compound; symmetry; case; functional; remark; surface energy [J/m2]; experiment
trigonal Ti3CN2(10-10) surface; No. 164; thickness t = 5.2 Å; PBEsol; -; 3.38; -
In2NAs; P3m1; (11-20) surface, 5.8 Å film; AM05; doubtful: it includes the strain energy of another functional's geometry; 0.43; -
Hf2S; P63/mmc; (10-10) surface, 5.9 Å film; vdW-DF-cx; doubtful: it includes the strain energy of another functional's geometry; 2.47; -
tetragonal MoW2(001) surface; No. 139; thickness t = 9.5 Å; optB88-vdW; -; 4.08; -
cubic HgBa(110) surface; No. 221; thickness t = 17.3 Å; PW91; doubtful: it includes the strain energy of another functional's geometry; 0.42; -
altaite (PbTe); -; (110) surface, thickness t = 11.5 Å; r²SCAN; doubtful: it includes the strain energy of another functional's geometry; 0.41; -
tetragonal ordered Cd0.2Hg0.8S(100) surface; No. 119; thickness t = 8.5 Å; Stillinger-Weber (force field); -; 0.71; -
rock-salt BaO(110) surface; -; thickness t = 9.9 Å; SevenNet-l3i5 (machine-learned potential); -; 0.79; -
orthorhombic ordered Ta0.5Nb0.5As0.5P0.5(010) surface; No. 44; thickness t = 6.8 Å; r²SCAN+rVV10; doubtful: it includes the strain energy of another functional's geometry; 2.81; -
hexagonal CuCaP(11-20) surface; No. 194; thickness t = 8.0 Å; PBEsol; -; 1.23; -
β-SrSi2; I41/amd; (100) surface, 6.6 Å film; optB88-vdW; -; 0.94; -
monoclinic NiFeB2(010) surface; No. 11; thickness t = 6.0 Å; rev-vdW-DF2; doubtful: it includes the strain energy of another functional's geometry; 3.26; -
monoclinic CoIrSi2(001) surface; No. 4; thickness t = 9.2 Å; LDA; doubtful: it includes the strain energy of another functional's geometry; 2.12; -
monoclinic ZrO2(001) surface; -; thickness t = 8.0 Å; PBE; -; 1.13; ZrO2 (monoclinic, P21/c): mean surface energy 3.4 J/m² (surface enthalpy, anhydrous surface, averaged over facets, calorimetry on nanoparticles)
hexagonal SnAgAu2(11-20) surface; No. 187; thickness t = 8.4 Å; PET-OMat-S (machine-learned potential); -; 0.47; -
GeSe2; Fdd2; (010) surface, 22.1 Å film; r²SCAN; doubtful: it includes the strain energy of another functional's geometry; 0.25; -